DFT results

Q: What does PBEsol give for a (0001) film of MnAu3 (about 9 Å thick) (remark: not the ground state; doubtful)?
A: The N(E) within ~0.2 eV of E_F is 0.574 states/eV per atom and the spin polarization near the Fermi level is -24.64 %.

Task: estimate the PBEsol result for ZrTi3W2Si4 [Amm2].
Answer: calculated energy band gap 0.0 eV

Q: What does PBEsol give for Mn_Cu (next to 10 Cu and 2 Ti) in tetragonal Cu₈Ti [I4/mmm, tetragonal] (1 in 24) (remark: doubtful)?
A: The net spin magnetic moment per cell is 0.592 μ_B.

Q: What does PET-OMAD-S (machine-learned potential) give for Cᵢ[0] in orthorhombic InAg₃Mg₂ [Cmmm, orthorhombic] (36-atom cell, from the pure elements)?
A: The formation energy E_f is 3.3 eV.